* dissociation of adsorbed SiH₂OC(CH₃)(CHC(CH₃)(O)) into adsorbed SiHOC(CH₃)(CHC(CH₃)(O)) and an adsorbed H atom on the (100) surface of Rh: optB88-vdW//rev-vdW-DF2 (remark: not checked against measurements) reaction energy with each species adsorbed separately -0.83 eV
* dissociation of adsorbed CH₃F into adsorbed CH₃ and F on the Al/Ru-terminated RuAl(110) surface: optB88-vdW//rev-vdW-DF2 (remark: not checked against measurements) reaction energy with each species adsorbed separately -1.40 eV
* reaction CuH* → Cu* + H* on Al/Cu-terminated θ-CuAl2(101): optB88-vdW//rev-vdW-DF2 (remark: this method puts whole depositions too far uphill) reaction energy with each species adsorbed separately -0.15 eV
* SnO₂ (amorphous), reaction Sn-O + H2O → Sn-OH + H-O of one molecule with one Sn-O bond, at one 1.93 Å bond picked for a low transition state, with the attacked Sn bonded to 5 O, and the leaving O to 2 Sn at an angle of 128° to the bond: r2SCAN on r2SCAN+rVV10 geometries (remark: the same calculation in r2SCAN+rVV10 missed its lab check on reaction energies; a learned potential made the glass; other bonds change too; the search is unsure in glasses with a metal; the attacked bond doesn't fully break) reaction energy relative to the gas-phase molecule and the pristine glass (negative = exothermic) -1.25 eV
* glassy SiO₂ of low density, reaction Si-O + NH3 → Si-NH2 + H-O of one molecule with one Si-O bond, at one 1.63 Å bond picked as typical, with the attacked Si bonded to 4 O, and the leaving O to 2 Si at an angle of 127° to the bond: rev-vdW-DF2 on r2SCAN+rVV10 geometries (remark: the same calculation in r2SCAN+rVV10 missed its lab check on reaction energies; the glass is a bond-switching model) reaction energy relative to the gas-phase molecule and the pristine glass (negative = exothermic) 0.95 eV
* reaction Co(tmeda)Cl2* → CoCl2* + tmeda* on Co/Si-terminated CoSi2(110), tmeda: tetramethylethylenediamine: RPBE//rev-vdW-DF2 (remark: this method puts whole depositions too far uphill) reaction energy with each species adsorbed separately -0.67 eV
* SiH₂Cl₂* dissociation to SiH₂Cl* + Cl* over I-precovered (5.9 nm⁻²), Si-terminated C54-TiSi₂(111), 1.36 nm² cell: rev-vdW-DF2 (remark: not checked against measurements; the surface itself rearranges; the layer rearranges into a lower form than its reference; the layer has a lower arrangement that the search missed) reaction energy with each species adsorbed separately 0.12 eV
* otherwise clean (110)-oriented AlSb surface, reaction CH3* + H* → CH4(g) (recombinative desorption) at two bonded surface atoms (Al-CH3 and Sb-H), 1.61 nm² cell: HSE06-D3(BJ)//r2SCAN+rVV10 (remark: not checked against measurements) E_rxn to fully separated products -0.02 eV, ΔE_rxn (adsorbed products, before desorption) -0.26 eV, desorption energy E_des (gaseous product) 0.24 eV